DFT results

[optPBE-vdW] K2PbBr4 (C2/m) (remark: doubtful: it relaxed to a cell whose proportions differ from the given one's by over 8%): CBM effective mass = 0.63 mₑ
[r2SCAN] MgCdZnSe3 (Imm2): CBM effective mass = 0.15 mₑ
[r²SCAN+rVV10] Ca4I5Cl3 (Cm) (remark: doubtful): CBM effective mass = 1.01 mₑ
[PBEsol] B7P2As3Sb2 (R3m) (remark: doubtful: the gap is so narrow that the bands may be inverted): CBM effective mass = 0.33 mₑ
[WC] Sr2AuP (Fm-3m): CBM effective mass = 0.14 mₑ
[GFN1-xTB (tight binding)] Ag2TeI4 (I4/m): CBM effective mass = 0.64 mₑ
[PBEsol] CaLi2SiSTe3 (Cm): CBM effective mass = 0.37 mₑ
[rVV10] YAlCl6 (C2) (remark: doubtful): CBM effective mass = 1.01 mₑ
[PBEsol] MgBe2Zn2Se5 (R3m): CBM effective mass = 0.16 mₑ
[N12] K2GaH5 (P4/mmm): CBM effective mass = 0.42 mₑ
[TASK] CsMgAuSe2 (Cmme): CBM effective mass = 0.46 mₑ
[HSE06] Cs2ZrCl4Br2 (C2/m) (remark: doubtful): CBM effective mass = 2.30 mₑ
[r²SCAN+SOC] AgAl2AsSe2 (I-4m2): CBM effective mass = 0.18 mₑ
[PBEsol] K2NaAs (F-43m): CBM effective mass = 0.09 mₑ
[PBEsol] Mg3ZnSTe3 (R3m): CBM effective mass = 0.18 mₑ
[r2SCAN] RbMgTlF4 (I4mm): CBM effective mass = 0.64 mₑ
[PBEsol] Cd2Al2SiGeN6 (P1): CBM effective mass = 0.27 mₑ
[TASK] Li6S2Se (I4/mmm) (remark: doubtful): CBM effective mass = 0.39 mₑ
[PBEsol] Ag2ZnO2 (Ibam): CBM effective mass = 0.41 mₑ
[mBJ] Cd2HgZnS3Se (Pm): CBM effective mass = 0.21 mₑ
[r2SCAN] KAcSn2Se4 (I4/mmm): CBM effective mass = 0.12 mₑ
[WC] YLuNb2O8 (I-4) (remark: doubtful): CBM effective mass = 2.19 mₑ
[PBEsol] Bi2ScAlO6 (R3): CBM effective mass = 0.55 mₑ
[PBEsol] NaAcPb2Se4 (I4/mmm): CBM effective mass = 0.13 mₑ